cubic VAl₁₂ in Im-3, Ge incorporated on the Al sublattice, sublattice concentration 1/24
functional: LDA
density of states within about 0.4 eV of the Fermi energy: 0.484 states/eV per atom

theta-Al2Cu in I4/mcm, (101) surface, 9.4 Å film
functional: r²SCAN+D3(BJ)
remark: doubtful: it includes the strain energy of another functional's geometry
specific surface energy: 1.53 J/m^2